DFT results

formula & space group & method & formation energy [eV per atom] \\
\hline
Ba$_{2}$MgCoO$_{6}$ & Fm-3m & r2SCAN & -2.11 \\